{"compound": "orthorhombic CoRu", "space_group": "Pmma", "system": "(100) face", "method": "r²SCAN", "r²SCAN adsorption energy of H [eV]": -0.62, "r²SCAN adsorption energy of S [eV]": -2.41, "difference in adsorption energies (H minus S) at the r²SCAN level [eV]": 1.80}